First-principles data

Compound, Space group, System, lab value, Theory, Remark, Result
cubic AlSb, -, -, "bulk modulus 59.3 GPa (single crystal, 300 K)", r2SCAN meta-GGA, -, incompressibility 56 GPa
AuBr, P4_2/ncm, "ε_biax = +1.6% in the (001) plane, all other strains zero", -, PBE+D3(BJ), -, average nearest-neighbor distance ⟨d_NN⟩ 2.480 Å; shortest Au–neighbor distance in the first coordination shell 2.480 Å; d_max from Au to its first coordination shell 2.480 Å
beta-Mg3As2, P-3m1, -, -, vdW-DF-C09, -, lowest optical-branch frequency at the BZ center (negative for an imaginary mode) 112.3 1/cm
Hf3N4, I-43d, -, "Hf3N4 (cubic (c-Hf3N4), I-43d): band gap 1.8 eV", HSE06@PBE, -, computed direct band gap 3.064 eV
BaSrHf2O6, P4/mmm, -, -, r2SCAN meta-GGA, -, computed bandgap 4.30 eV
ordered InTe0.5Se0.5, R3m, -, -, PBE+D3(BJ), -, cell volume per atom 32.1 A^3/atom
FeCo7, Fmmm, -, -, DFT (PBE), -, d_max from Fe to its first coordination shell 2.527 Å
YScInN3, Imm2, -, -, DFT (PBE), -, ΔE_f -1.11 eV per atom
GeC3O8, C2, -, -, DFT (PBEsol), -, static dielectric constant ε_0 7.4
6H-SiC, P63mc, -, "a = 3.081, c = 15.117 Å (6H, 297 K, Debye-Scherrer), density 3.2 g/cm³ (α (6H))", DFT (PBEsol), -, lattice constant a 3.080 Å; unit cell dimension c 15.12 Å; theoretical density 3.216 g/cc; average nearest-neighbor distance ⟨d_NN⟩ 1.886 Å; shortest Si–neighbor distance in the first coordination shell 1.885 Å; d_max from Si to its first coordination shell 1.895 Å
PbSiN2, P3m1, (0001) plane strained biaxially by +0.5%, -, DFT-LDA, doubtful, average electron effective mass 0.59 m_e
BiSbO4, Cmmm, -, -, GW (G0W0 from PBE), -, computed direct band gap 2.709 eV